DFT results

formula, symmetry, case, theory, result
SrPt6B2, P6/mmm, -, optB86b-vdW, DOS near EF (about ±0.2 eV) 0.280 states/eV per atom
CoRuTa, "P63/mmc, no. 194", -3% axial strain in the [0001] direction, PBEsol, DOS near EF (about ±0.2 eV) 0.646 states/eV per atom; ΔE vs. the undeformed cell 16.40 meV per atom; stress along the uniaxial loading direction (positive for tension) -13.49 GPa
Ga5MoSc2, "I4mm, no. 107", -, HSE06, DOS near EF (about ±0.2 eV) 0.343 states/eV per atom
Rh2YGeAs, "I4mm, no. 107", -, r2SCAN, DOS near EF (about ±0.2 eV) 0.553 states/eV per atom